According to LDA, C substituting for N in a sheet of HfNAt (sublattice concentration 1/8) has a calculated widest gap near the Fermi level of 1.062 eV and a calculated gap between filled and empty levels of 0.000 eV.
According to r²SCAN, PbP2O6 (space group P21/c, No. 14) has a calculated widest gap near the Fermi level of 5.050 eV and a calculated gap between filled and empty levels of 5.050 eV.
At the PBEsol level, In substituting for Ga (site 4 of 6) in Ga3AlN3As (space group Pm) (1 in 12) shows a density of states within about 0.4 eV of the Fermi level of 0.057 states/eV per atom.
At the PET-OMat-S (machine-learned potential) level, the (100) facet of Mn3Zn2Ga2 (space group C2/m, No. 12) (t_film = 4.5 Å) shows a surface energy of 1.2 J/m².